{"compound": "amorphous indium gallium zinc oxide with an atomic ratio of In:Ga:Zn = 1:1:4", "system": "Zn atom (bonded to 3 O; to 4 O without the defect; 2.56 Å from the defect) at an O vacancy holding one H (charge +1; as H on metal; the missing O was bonded to 1 Ga and 3 Zn; nearest metals Ga at 1.7 Å, Zn at 1.9 Å, Zn at 2.5 Å, Zn at 2.6 Å and Zn at 3.2 Å)", "method": "LAK on r2SCAN geometries", "remark": "such values missed their lab check; a learned potential made the glass; includes a lasting rearrangement of the glass", "⁶⁷Zn quadrupolar coupling constant C_Q [MHz]": 57.5}